{"formula": "arsenic substituting for silicon at the Σ3 (112)[1-10] symmetric tilt grain boundary in fluorite CoSi2", "case": "solute replacing Si at 1.4 Å from the GB plane, coverage of 1 atom per 1.04 nm²", "xc": "r2SCAN meta-GGA", "remark": "not checked against measurements", "E_seg relative to a substitutional site in bulk CoSi2 (negative if bound) [eV]": 0.03}